crystal  symmetry  case  theory  remark  enthalpy of formation [eV atom⁻¹]  experiment
NbV2SnO8  Immm  -  r²SCAN+rVV10  doubtful: it includes the strain energy of another functional's geometry  -2.53  -
rhombohedral C5Hf8  R-3m, no. 166  -  DFT-PBEsol  -  -0.83  -
alpha-SnO  P4/nmm  sheet, 1 layer  DFT (LDA)  -  -1.40  -
Si4Ge2CSn  Pm  -  DFT-PBEsol  -  0.25  -
trigonal O8Sn3Ti  P3m1, no. 156  -  SCAN  doubtful: it includes the strain energy of another functional's geometry  -1.83  -
monoclinic As2Ga2In3P3  Cm, no. 8  -  DFT-PBE  -  -0.28  -
GaAl5P2As4  Cm  -  MACE-MPA-0+D3(BJ) (machine-learned potential)  -  -0.45  -
rock salt AlAs  Fm-3m, no. 225  -  rSCAN  doubtful: it includes the strain energy of another functional's geometry  -0.28  AlAs (F-43m): formation enthalpy -27.8 kcal/mol (298 K)
Co3Pt2Cu3  P-4m2  -  MACE-MPA-0 (machine-learned potential)  -  -0.02  -
ZrO2  P42/nmc  -  revTPSS  doubtful: it includes the strain energy of another functional's geometry  -3.45  ZrO2 (phase not stated): formation enthalpy -258.2 kcal/mol, or -3.732 eV/atom (298 K)
Mo3Se4Te2  -  2D slab  WC  -  -0.55  -
orthorhombic BiIn2Ni6Sb  Pmm2, no. 25  -  PET-OMat-S (machine-learned potential)  -  -0.03  -
monoclinic HfSe2Te2Zr  P2/m, no. 10  2D slab, 1-layer slab  PBE+D3(BJ)  -  -0.96  -
orthorhombic GeNiTi  Pnma, no. 62  -  DFT-PBE  -  -0.68  -
monoclinic BiS6Sb3  Cm, no. 8  -  r²SCAN+D3(BJ)  -  -0.35  -
monoclinic ordered W0.5Mo0.5Te2  Cm, no. 8  -  PBE+D3(BJ)  -  -0.18  -
tetragonal As4Ga3In2P  I-4m2, no. 119  -  PET-OMat-S (machine-learned potential)  -  -0.28  -
trigonal AsGaInSb  P3m1, no. 156  -  PET-OMat-S (machine-learned potential)  -  -0.19  -
orthorhombic ClOV  Pmmn, no. 59  2D slab, 1-layer slab  DFT (LDA)  doubtful: it includes the strain energy of another functional's geometry  -2.01  -
orthorhombic AsPRu  Pmn2_1, no. 31  -  MACE-MPA-0 (machine-learned potential)  -  -0.51  -
In3Al2P5  R3m  -  DFT-PBE  -  -0.36  -
Ta2AsP  Imm2  -  DFT (LDA)  doubtful: it includes the strain energy of another functional's geometry  -0.80  -
rhombohedral Al3As3GaP  R3m, no. 160  -  DFT-PBE  -  -0.47  -
rhombohedral CGe4Si5  R3m, no. 160  -  DFT-r2SCAN  doubtful: it includes the strain energy of another functional's geometry  0.23  -
Mg3FeSi2O8  Pmc21  -  LAK  doubtful: it includes the strain energy of another functional's geometry  -2.88  -
orthorhombic In3P2Sb  C222, no. 21  -  PET-OMAD-S+D3(BJ) (machine-learned potential)  -  -0.07  -
monoclinic AlIn3N6Sc2  P2/m, no. 10  -  PET-OMat-S+D3(BJ) (machine-learned potential)  -  -0.77  -
Co2Ir2C  P4/mmm  -  DFT-PBE  -  0.37  -
monoclinic In2O7Si2  C2/m, no. 12  -  SevenNet-l3i5+D3(BJ) (machine-learned potential)  -  -2.31  -
trigonal SSeW  P3m1, no. 156  2D slab, 1-layer slab  PET-OMat-S+D3(BJ) (machine-learned potential)  -  -0.65  -
Bi2Te3-type In2Te3  R-3m  -  DFT-PBE  -  -0.25  In2Te3 (cubic, F-43m): formation enthalpy -191.6 kJ/mol (298 K)
rhombohedral GeMg2O6Ti  R3, no. 146  -  SevenNet-0 (machine-learned potential)  -  -2.56  -